Computed values

formula	space group	case	method	maximum S²σ/τ at 300 K [×10¹⁰ W/(m K² s)]	maximum S²σ/τ at 600 K [×10¹⁰ W/(m K² s)]	maximum S²σ/τ at 900 K [×10¹⁰ W/(m K² s)]
YBiO$_{4}$	#14	n-type carriers	r²SCAN + spin-orbit coupling	2.6	6.8	12